hafnium sulfide HfS2 (space group #186) by evGW0 from r²SCAN -> evGW0 direct band gap 3.36 eV
Sr2AlVO6 (space group Fm-3m) by evGW0 from r²SCAN -> evGW0 direct band gap 3.26 eV
Be2Si3CN4 (space group #4) by evGW0 from r²SCAN -> evGW0 direct band gap 6.01 eV
magnesium zinc beryllium oxide MgZn2BeO4 (space group #121) by evGW0 from r²SCAN -> evGW0 direct band gap 5.18 eV